Within r2SCAN molecular dynamics, the recoil ejection of AlF from the surface of initially adsorbate-free Al(111) slab with F added at an areal density of 4.8 nm⁻² (AlF kicked as a unit along the outward surface normal, shared ligands included, bound by 8 Al-Al and 1 F-Al bonds, Al 4.36 Å below the topmost atom, 0.83 nm² supercell, T = 0 K, one 5.486 eV recoil trajectory) is found to have a kinetic energy of the AlF along the normal (at 154.19 fs) of 0.48 eV, a kinetic energy of the AlF along the normal (at 190.15 fs) of 0.42 eV, a kinetic energy of the AlF along the normal (at 229.38 fs) of 0.31 eV and a kinetic energy of the AlF along the normal (at 275.14 fs) of 0.26 eV.
A surface O atom (bonded to 2 Si, and to Hf of the adsorbate; 0.5 Å below the adsorbate-free surface's top heavy atom) beside intact adsorbed Hf(NEt2)4 on amorphous SiO2 bearing 4.1 fluorine atoms per square nanometer (areal coverage of 0.69 per square nanometer) was studied in r2SCAN on r2SCAN+rVV10 geometries (remark: one small patch, and a learned potential made the glass; the surface is metastable, as it has a lower form), where its Bader charge of O (ground state) equals -1.59 e and its Bader charge of O (with the core hole, counting its charge) equals -0.92 e.
Within hybrid DFT (HSE06), a silicon vacancy near the interface of SiO2 with the (001) surface of relaxed Si0.75Ge0.25 (1.2 Å into the Si0.75Ge0.25 from interface 1, at a site bonded to 1 Ge + 1 O + 2 Si) (remark: one site in one model; includes a wider rearrangement of the stack; the carrier is trapped on other atoms nearby; its rebonding leaves an atom further out short of a bond; this method missed its lab check) is found to have a transition level above valence band of Si0.75Ge0.25 (+1/0) of 0.00 eV, a transition level below conduction band of Si0.75Ge0.25 (+1/0) of 1.00 eV, a transition level above valence band of amorphous SiO2 (+1/0) of 4.16 eV and a transition level below conduction band of amorphous SiO2 (+1/0) of 3.31 eV.
Within rev-vdW-DF2, the band of the free N-H stretch of hydrogen-bonded NH2 bonded to Si (the lower in wavenumber of 2 such; one mode per cell) at the reacting site after the step N-HfCl(NH2)2* + NH3 → N-Hf(NH2)3* + HCl (earlier: HfCl4 binds at N-H and loses Cl as HCl, then NH3 replaces the grafted group's Cl with NH2, releasing HCl (twice)) on β-Si3N4(0001) with 6.0 NH2 and 6.0 NH per nm² (1.5 nm² cell) (remark: such values missed their lab check in r2SCAN+rVV10; the product may have lower forms) is found to have a harmonic wavenumber of 3412 cm-1.